{"formula": "MgTl2CdF6", "sg": "P4/mmm", "case": "at 6 GPa", "xc": "r2SCAN", "me* [m_e]": 0.45}
{"formula": "PtMn", "sg": "P4/mmm", "case": "+2.25% uniaxial strain along [100], other dimensions held", "xc": "HISS", "net magnetization [μ_B/atom]": 0.0}
{"formula": "Mn₆NiBi₂", "sg": "P-62m, no. 189", "case": "-3% biaxial strain in the (10-10) plane, other dimensions held", "xc": "PBEsol+DMFT", "max. long-lived d moment (PM state) [μB]": 3.646, "instantaneous d-shell moment (maximum over sites) [μB]": 3.762}
{"formula": "CH₃F", "sg": "P2₁/c, no. 14", "case": "at 2 GPa", "xc": "DD-RSH-CAM", "remark": "doubtful: the cells may differ in a second way, such as a distortion that only some of them made, so their differences needn't come from the stated change", "calculated minimum vertical band gap [eV]": 13.06}
{"formula": "CdSnCl₆", "sg": "R-3, no. 148", "xc": "r2SCAN", "c33 [GPa]": 59.22, "c44 [GPa]": 19.16, "Poisson's ratio from the Hill-averaged bulk and shear moduli": 0.261, "speed of sound (longitudinal, polycrystalline) [km/s]": 3.664, "polycrystalline shear wave velocity [km/s]": 2.084, "ΘD (elastic) [K]": 235.8}
{"formula": "Sn7Pb6Si", "sg": "R3m", "xc": "r2SCAN", "calculated VBM–CBM gap [eV]": 0.0}
{"formula": "FeSbO₄ (iron antimonate)", "sg": "I4₁md, no. 109", "xc": "MACE-MPA-0 (machine-learned potential)", "remark": "without LO-TO splitting", "maximum zone-center phonon frequency (no LO-TO splitting) [1/cm]": 677}
{"formula": "SrCaRuH₆", "sg": "F-43m, no. 216", "xc": "revPBE0", "calculated VBM–CBM gap [eV]": 4.6}
{"formula": "CdSn₃S₃Se", "sg": "R3m, no. 160", "xc": "PBEsol", "enthalpy of formation [eV per atom]": -0.5}
{"formula": "InHOSe", "sg": "P21/m", "xc": "HSE06", "me* [m_e]": 0.21}
{"formula": "TlICl₆", "sg": "R-3m, no. 166", "xc": "SevenNet-l3i5 (machine-learned potential)", "lowest optical-branch frequency at the BZ center (negative for an imaginary mode) [1/cm]": -56.73}
{"formula": "Ru₇Co", "sg": "P-6m2, no. 187", "xc": "PBEsol", "density of electronic states g(E) within roughly 0.2 eV on either side of the Fermi level [states/eV per atom]": 0.869, "spin polarisation in the vicinity of the Fermi level [%]": -1.80, "highest spin moment of any atom [μB]": 1.073}
{"formula": "Nb₆FeRh", "sg": "Pm-3, no. 200", "xc": "HSE06", "volume [Å³ per atom]": 16}
{"formula": "H₈N₂ClF", "sg": "F-43m, no. 216", "case": "at 7.5 GPa", "xc": "WC", "harmonic average of the effective mass of holes over crystal directions [m_e]": 1.356}
{"formula": "FeNbF₆", "sg": "Fm-3m, no. 225", "xc": "PBEsol", "calculated VBM–CBM gap [eV]": 0.0}
{"formula": "Cd4SSe2Te", "sg": "P-4m2", "case": "+0.5% uniaxial strain along [001]", "xc": "PBE0-1/3", "calculated minimum vertical band gap [eV]": 2.582}
{"formula": "IrPtNi2Al4", "sg": "I4mm", "xc": "PBEsol", "c33 [GPa]": 219.8, "c44 [GPa]": 115.8, "Poisson's ratio from the Hill-averaged bulk and shear moduli": 0.357, "speed of sound (longitudinal, polycrystalline) [km/s]": 5.301, "polycrystalline shear wave velocity [km/s]": 2.499, "ΘD (elastic) [K]": 356.6}
{"formula": "Ca₂ScAuS₆", "sg": "Fm-3m, no. 225", "xc": "r2SCAN", "mass density [g/cm³]": 3.769, "⟨dNN⟩ [angstrom]": 2.591, "a-axis lattice constant [angstrom]": 9.678, "mean bond length between the Ca site and its 12 nearest neighbours [angstrom]": 3.422}
{"formula": "MoTlOCl₄", "sg": "C2, no. 5", "xc": "LDA", "remark": "doubtful: it includes the strain energy of another functional's geometry", "enthalpy of formation [eV per atom]": -1.3}
{"formula": "C8H6O2", "sg": "P21/c", "xc": "HSE06+D3(BJ)", "calculated minimum vertical band gap [eV]": 3.776, "Poisson's ratio from the Hill-averaged bulk and shear moduli": 0.276}
{"formula": "ZrPt₆Cu", "sg": "P4/mmm, no. 123", "xc": "HSE06", "density of electronic states g(E) within roughly 0.2 eV on either side of the Fermi level [states/eV per atom]": 0.607}
{"formula": "NaBa₂Sr₂B₃N₆", "sg": "Fmmm, no. 69", "xc": "r2SCAN", "volume [Å³ per atom]": 16}
{"formula": "La₈Sb₃As₂S₃", "sg": "C2/m, no. 12", "case": "-1% uniaxial strain along [001]", "xc": "HSE06", "density of electronic states g(E) within roughly 0.4 eV on either side of the Fermi level [states/eV per atom]": 0.299, "E_strain [meV/atom]": 0.819, "uniaxial stress (+ tensile, − compressive) [GPa]": -0.864}
{"formula": "CdMnS₂", "sg": "R3m, no. 160", "xc": "PBEsol", "remark": "not the ground state; without LO-TO splitting", "maximum zone-center phonon frequency (no LO-TO splitting) [1/cm]": 305}
{"formula": "Hg3ZnSTe3", "sg": "R3m", "case": "+5.4% shear strain between [11-20] and [0001]", "xc": "MS0", "remark": "doubtful: the gap is so narrow that the bands may be crossed or inverted", "calculated VBM–CBM gap [eV]": 0.1}
{"formula": "Pb₅Sn₂Te₇", "sg": "Immm, no. 71", "case": "Immm order with 29% unlike pairs", "xc": "PBEsol", "relative energy vs. the Immm ordering with 48% heteroatomic pairs [meV/atom]": -0.224}
{"formula": "CaN₆", "sg": "Fddd, no. 70", "case": "-1.2% biaxial strain in the (100) plane", "xc": "HSE06", "maximum first-shell bond length around calcium [angstrom]": 2.615, "(100) out-of-plane strain [%]": 0.857}
{"formula": "C₃H₅N₃O₄", "sg": "Cc, no. 9", "xc": "rVV10", "lowest optical-branch frequency at the BZ center (negative for an imaginary mode) [1/cm]": 55.47}
{"formula": "SrMnCl4", "sg": "P2/m", "case": "spins 120° spiral", "xc": "HSE06", "highest spin moment of any atom [μB]": 4.589, "relative total energy (ferromagnetic start = 0) [meV per Mn atom]": -0.400}
{"formula": "Ca₄Ni₄Ga", "sg": "C2/m, no. 12", "xc": "r2SCAN", "density of electronic states g(E) within roughly 0.2 eV on either side of the Fermi level [states/eV per atom]": 0.514}
{"formula": "full-Heusler LuNi₂Sn", "xc": "N12", "compression modulus [GPa]": 125}
{"formula": "ordered Cd₀.₂₅Mg₀.₇₅S", "sg": "Pmm2, no. 25", "xc": "MACE-MPA-0 (machine-learned potential)", "enthalpy of formation [eV per atom]": -1.2}